Q: What does r²SCAN + T-matrix and Boltzmann transport give for a Pb atom occupying an Al lattice site in α-aluminum(III) oxide (defect charge +1, conc. 1E20 cm-3, w/o free-carrier scattering, directional avg.) (remark: this method missed its lab check on dopants that give free carriers; the defect's scattering is probably a little low; may not be converged in the phonon mesh)?
A: The loss of lattice thermal conductivity (LTC) at 300 K is 35 % and the defect-induced thermal resistivity at 300 K is 14 m K/kW.

Q: What does PBEsol (partly with r²SCAN force constants) + T-matrix and Boltzmann transport give for a Sb atom occupying a Ga lattice site in ZB gallium monoarsenide ([defect] = 1×10²⁰ cm⁻³, q = +2, ignoring scattering from mobile carriers) (remark: the same calculation in r2SCAN missed its lab check on dopants that give free carriers; the defect's scattering is probably a little low; the change in the bonds probably reaches beyond the atoms calculated; from a small supercell, whose images affect the defect strongly)?
A: The loss of lattice thermal conductivity (LTC) at 300 K is 22 % and the defect-induced thermal resistivity at 300 K is 7.6 m K/kW.